Ga2Te2Se [#109] / LC-ωPBE / highest zone-centre vibration of the computed cell 301.6 cm⁻¹
AuGaS2 [#121] / r2SCAN+D3(BJ) / highest zone-centre vibration of the computed cell 392.2 cm⁻¹
Bi3SbS4O4 [#38] / r2SCAN / highest zone-centre vibration of the computed cell 520.8 cm⁻¹
ordered Mg0.25Cd0.25Zn0.5S0.75Se0.25 [#8] / optB88-vdW / highest zone-centre vibration of the computed cell 341.1 cm⁻¹
Sn5SiP6 [#8] / r2SCAN+rVV10 / highest zone-centre vibration of the computed cell 436.2 cm⁻¹ / energy of mixing from SnP and SiP in the R3m structure 18.35 meV/atom
wurtzite-stannite copper cadmium germanium sulfide [#31] / r2SCAN / highest zone-centre vibration of the computed cell 387.7 cm⁻¹
ordered CuTa0.75Nb0.25O3 [#5] / HSE06 / highest zone-centre vibration of the computed cell 944.0 cm⁻¹ / energy of mixing from CuNbO3 and CuTaO3 in the C2/m structure 1.336 meV/atom
Sn2PbSTe2 [#8] / PET-OMat-S (machine-learned potential) (remark: doubtful: this method may have relaxed the cell to another structure than the given one) / highest zone-centre vibration of the computed cell 178.5 cm⁻¹